crystal	symmetry	functional	remark	top zone-centre optical mode [cm⁻¹]
BaAg2RuF8	P2/m	r²SCAN	without LO-TO splitting	571
K2CdSn	Cmcm	r²SCAN	without LO-TO splitting	189
BaHo2PdO5	P4/mbm	r²SCAN	without LO-TO splitting	719
C6H16Cl2N2O3	P21	r²SCAN+rVV10	without LO-TO splitting	3371
MnZrNbO6	P42nm	r²SCAN+U	has imaginary modes; without LO-TO splitting	786
BaCuF5	Immm	r²SCAN	without LO-TO splitting	653
Mg2AuGaSe4	I-42m	r²SCAN+rVV10	has imaginary modes; without LO-TO splitting	290
Y3Mg2TiS8	R-3m	r²SCAN	without LO-TO splitting	360
Gd3InO6	Cmc21	r²SCAN	without LO-TO splitting	604
Ba2Mg3F10	C2/m	r²SCAN	without LO-TO splitting	537
C24H20BCs	I-42m	r²SCAN+rVV10	without LO-TO splitting	3165
Ba10TiRu4O20	Fmm2	r²SCAN	without LO-TO splitting	563
LaBSe3	Pna21	r²SCAN	without LO-TO splitting	763
chopinite trimagnesium phosphate	P21/c	r²SCAN	without LO-TO splitting	1170
KTbGeS4	P21	r²SCAN+rVV10	without LO-TO splitting	426
LiBeBO3	P-1	r²SCAN	without LO-TO splitting	1337